| formula | symmetry | system | theory | magnetic moment [μB per atom] |
|---|---|---|---|---|
| PtNi2Cu3(010) | #8 | t_film = 6.5 Å | DFT-HSE06 | 0.34 |
| Co2Pt2Cu(010) | #44 | t_film = 3.6 Å | DFT-r2SCAN | 0.98 |